(W, N) co-doped rutile TiO2 with 1 W replacing Ti and 2 N replacing O in 8 formula units, stress-free monoclinic cell (Cm), most stable ordering examined, axes of the rutile prototype with a ≤ b, constant-strain values for one domain at 0 K by LDA (remark: the same calculation in r2SCAN+rVV10 missed its lab check; the cell is polar, so this may be a frozen ferroelectric's response; undoped rutile TiO2 comes out much too soft) => mean static dielectric constant ε_0 217, a-axis static dielectric constant 224, b-axis static dielectric constant 224, total (ionic + electronic) dielectric constant in the c direction 204
ZrO2, tetragonal, S.G. P42/nmc, cation sites 3.12% Gd and 3.12% Nb, σ = 0, single SQS configuration, Zr30GdNbO64 by HSE06 (remark: the same calculation in r2SCAN+rVV10 missed its lab check) => ε_r^S (static, mean) 52.6, smallest principal component of the clamped static dielectric tensor 19.1, intermediate principal value of the clamped static dielectric tensor 66.7, largest principal low-frequency dielectric constant, clamped (fixed strain) 71.9
strontium-doped HfO2, monoclinic P21/c polymorph, 3.12% cation-site substitution, 1.56% of O sites vacant as compensation, lattice-matched to the polar phase's (001) plane under +2% biaxial strain, own minimum-energy orientation, cation disorder from a single Hf31SrO63 SQS by LDA (remark: not checked against measurements) => ε_r^S (static, mean) 17.4, static relative permittivity perpendicular to the film, strain fixed, long and twofold axes in-plane 19.8, mean high-frequency relative permittivity 4.90, smallest principal component of the clamped static dielectric tensor 14.7, intermediate principal value of the clamped static dielectric tensor 17.7, largest principal low-frequency dielectric constant, clamped (fixed strain) 19.8
monoclinic (P21/c) HfO2 with Ba on 3.12% of the cation sites and compensating vacancies on 1.56% of the O sites, clamped to the polar phase's (001) plane at +1% biaxial strain, in its own lowest orientation, one quasi-random Hf31BaO63 cell by r2SCAN (remark: not checked against measurements) => ε_r^S (static, mean) 18.9, clamped out-of-plane static dielectric constant with the long axis normal to the film and the 2-fold axis in-plane 16.2, mean high-frequency relative permittivity 4.55, smallest principal component of the clamped static dielectric tensor 15.7, intermediate principal value of the clamped static dielectric tensor 20.0, largest principal low-frequency dielectric constant, clamped (fixed strain) 21.0
monoclinic (P21/c) Hf0.5Zr0.5O2 with Y on 12.5% of the cation sites and Nb on 12.5% of the cation sites, stress-free, one quasi-random Hf12Zr12Y4Nb4O64 cell by LDA => ε_r^S (static, mean) 19.9, smallest principal component of the clamped static dielectric tensor 16.0, intermediate principal value of the clamped static dielectric tensor 20.8, largest principal low-frequency dielectric constant, clamped (fixed strain) 23.0
Hf0.5Zr0.5O2:In,Ta (6.25 and 6.25 cat%, respectively) in the monoclinic P21/c phase, σ = 0, single SQS configuration, Hf14Zr14In2Ta2O64 by PBEsol => ε_r^S (static, mean) 19.9, smallest principal component of the clamped static dielectric tensor 16.2, intermediate principal value of the clamped static dielectric tensor 20.8, largest principal low-frequency dielectric constant, clamped (fixed strain) 22.6
monoclinic (P21/c) Hf0.5Zr0.5O2 with Ho on 6.25% of the cation sites and compensating vacancies on 1.56% of the O sites, stress-free, one quasi-random Hf15Zr15Ho2O63 cell by r2SCAN => ε_r^S (static, mean) 18.5, smallest principal component of the clamped static dielectric tensor 15.7, intermediate principal value of the clamped static dielectric tensor 19.1, largest principal low-frequency dielectric constant, clamped (fixed strain) 20.7
monoclinic Hf0.5Zr0.5O2, space group P21/c, anion-doped with nitrogen (9.38% of anion sites) and containing 4.69% compensating oxygen vacancies, σ = 0, single SQS configuration, Hf16Zr16O55N6 by LDA => ε_r^S (static, mean) 18.6, smallest principal component of the clamped static dielectric tensor 16.1, intermediate principal value of the clamped static dielectric tensor 19.5, largest principal low-frequency dielectric constant, clamped (fixed strain) 20.4
t-HfO2:Sr (P42/nmc) with 6.25% Sr on the cation sublattice and 3.12% charge-compensating V_O on the O sublattice, lattice-matched to the polar phase's (111) plane under +2% biaxial strain, own minimum-energy orientation, cation disorder from a single Hf30Sr2O62 SQS by LDA (remark: the same calculation in r2SCAN+rVV10 missed its lab check; the tetragonal cell is distorted, and is tetragonal only on average) => ε_r^S (static, mean) 29.3, static permittivity normal to the film at fixed strain, with its fourfold axis at about 55° to the film's normal 22.5, smallest principal component of the clamped static dielectric tensor 21.7, intermediate principal value of the clamped static dielectric tensor 28.0, largest principal low-frequency dielectric constant, clamped (fixed strain) 38.0
monoclinic (P21/c) HfO2 with Ti on 6.25% of the cation sites, clamped to the polar phase's (001) plane at -3% biaxial strain, in its own lowest orientation, one quasi-random Hf30Ti2O64 cell by PBEsol (remark: not checked against measurements) => ε_r^S (static, mean) 18.2, clamped out-of-plane static dielectric constant with the long axis normal to the film and the 2-fold axis in-plane 15.5, mean high-frequency relative permittivity 5.15, smallest principal component of the clamped static dielectric tensor 15.0, intermediate principal value of the clamped static dielectric tensor 19.2, largest principal low-frequency dielectric constant, clamped (fixed strain) 20.4
gadolinium-doped HfO2, monoclinic P21/c polymorph, 6.25% cation-site substitution, 1.56% of O sites vacant as compensation, lattice-matched to the polar phase's (111) plane under 0% biaxial strain, own minimum-energy orientation, cation disorder from a single Hf30Gd2O63 SQS by r2SCAN+rVV10 (remark: not checked against measurements; the monoclinic phase is strongly distorted) => ε_r^S (static, mean) 25.1, static permittivity normal to the film at fixed strain, with its long axis at about 55° to the film's normal, its twofold axis at about 55° to the film's normal and the normal within its acute angle 22.6, mean high-frequency relative permittivity 4.52, smallest principal component of the clamped static dielectric tensor 16.2, intermediate principal value of the clamped static dielectric tensor 22.8, largest principal low-frequency dielectric constant, clamped (fixed strain) 36.2